a Fm-3m potassium fluoride (100)/P-1 HZO(001) [baddeleyite (001)] stack was studied in r2SCAN+rVV10 with HSE06 band edges, where its valence band offset ΔE_v (positive if lower in HfZrO4) equals -2.22 eV and its conduction band offset ΔE_c (positive if lower in HfZrO4) equals 0.808 eV.
the P-6m2 tungsten mononitride (10-10)/Fm-3m barium selenide (100) interface was studied in r2SCAN+rVV10, where its shortest interatomic distance across the interface equals 2.84 Å and its potential step due to the interface dipole equals 1.38 eV.
platinum(001) on top of thorium dioxide (111) was studied in r2SCAN+rVV10 (remark: this method failed a lab check: a work of adhesion's change between two substrates), where its separation work equals 1.49 J m-2, its work of adhesion (capped at twice the metal surface energy) equals 1.49 J m-2 and its equilibrium wetting angle θ_eq equals 114 °.
the P6_3/mmc cobalt(0001)/Fm-3m lithium oxide (111) interface was studied in r2SCAN+rVV10, where its shortest interatomic distance across the interface equals 2.62 Å and its potential step due to the interface dipole equals 2.05 eV.
a Fm-3m sodium sulfide (110)/Fm-3m barium sulfide (100) stack was studied in r2SCAN+rVV10 with HSE06 band edges, where its valence band offset ΔE_v (positive if lower in BaS) equals -0.0986 eV and its conduction band offset ΔE_c (positive if lower in BaS) equals 0.422 eV.
Within r2SCAN+rVV10, the Pmc2_1 AlGaN2(100) [wurtzite (11-20)]/F-43m zinc selenide (110) interface is found to have an ideal work of separation (W_sep) of 0.838 J m-2, a shortest interatomic distance across the interface of 2.01 Å and a potential step due to the interface dipole of -0.192 eV.
Within r2SCAN+rVV10 with HSE06 band edges, a Fm-3m lithium chloride (100)/Fm-3m lithium sulfide (111) stack is found to have a valence band offset ΔE_v (positive if lower in Li2S) of -2.21 eV and a conduction band offset ΔE_c (positive if lower in Li2S) of 1.36 eV.
Within r2SCAN+rVV10, Bi(0001) on K-ended KMgF3(001) (cubic perovskite structure) (remark: this method failed a lab check: a work of adhesion's change between two substrates) is found to have a separation work of 0.150 J m-2, a work of adhesion (capped at twice the metal surface energy) of 0.155 J m-2 and an equilibrium wetting angle θ_eq of 120 °.
the P2_1/m molybdenum ditelluride (001)/P6_3/mmc potassium antimonide (10-10) interface, fit 2 was studied in r2SCAN+rVV10, where its shortest interatomic distance across the interface equals 3.34 Å and its potential step due to the interface dipole equals 2.57 eV.
the P-6m2 tungsten carbide (10-10)/P6_3mc molybdenum mononitride (10-10) interface was studied in r2SCAN+rVV10, where its ideal work of separation (W_sep) equals 4.33 J m-2, its shortest interatomic distance across the interface equals 2.02 Å and its work function of WC minus that of MoN equals 1.11 eV.
Pnnm CuSe2(101) on P4/nmm LaSF(001) was studied in r2SCAN+rVV10 (remark: this method failed a lab check: work of separation), where its ideal work of separation (W_sep) equals 0.381 J m-2.
The (10-11) surface of Zn2Mn3Cr4SbS8 (P31m) was studied in DFT-r2SCAN, where its surface energy per unit area equals 0.57 J m-2.
Within r2SCAN+rVV10 with HSE06 band edges, a C2/c lithium orthotantalate (001)/R-3m LiRhO2(10-14) stack is found to have a valence band offset ΔE_v (positive if lower in LiRhO2) of -1.90 eV and a conduction band offset ΔE_c (positive if lower in LiRhO2) of 0.878 eV.
a Fm-3m sodium chloride (100)/Fm-3m lithium oxide (111) stack, fit 2 was studied in r2SCAN+rVV10 with HSE06 band edges, where its valence band offset ΔE_v (positive if lower in Li2O) equals -2.38 eV and its conduction band offset ΔE_c (positive if lower in Li2O) equals -2.36 eV.
the Fddd titanium disilicide (111)/P4_2/mnm magnesium antimonate (100) contact was studied in r2SCAN+rVV10 with HSE06 band edges (remark: this method failed a lab check: a barrier's change between two metals on one substrate), where its n-type Schottky barrier equals -0.238 eV and its p-type Schottky barrier equals 3.51 eV.
Within r2SCAN+rVV10, the Fm-3m copper(111)/Pm-3m LaPb3(111) interface, fit 2 is found to have an ideal work of separation (W_sep) of 2.09 J m-2, a shortest interatomic distance across the interface of 2.71 Å and a work function of Cu minus that of LaPb3 of 1.03 eV.